Simulation summary

When eitelite Na2MgC2O6 (P = 2.5 GPa) is calculated with DFT-PBE, the calculated band gap is 4.48 eV.
We ran DFT-PBE on Na2MgSn in P63/mmc, #194 and found that its lowest optical phonon at the zone centre (negative if imaginary) is 48.33 cm⁻¹.